First-principles data

DFT (r2SCAN) run on a-InGaZnO4, O atom (bonded to 3 In and 1 Ga; 3.15 Å from the defect) at an O vacancy holding two H (charge 0; as two H on metals; the missing O was bonded to 1 In and 2 Ga; nearest metals Ga at 2.0 Å, Ga at 2.0 Å, In at 2.4 Å, Zn at 2.9 Å and Zn at 3.0 Å) (remark: not checked against measurements; a learned potential made the glass; with the core hole its sign may differ) finished: initial-state chemical shift of the O 1s binding energy from its mean in the defect-free film = 0.21 eV, initial-state contribution to the O 1s binding energy shift, referenced to the same atom with no defect present = 0.58 eV